{"compound": "BaIr2In5(010) surface", "space_group": "No. 71", "system": "11.8 Å thick layer", "method": "LDA", "remark": "doubtful: it includes the strain energy of another functional's geometry", "surface energy [J/m²]": 1.1}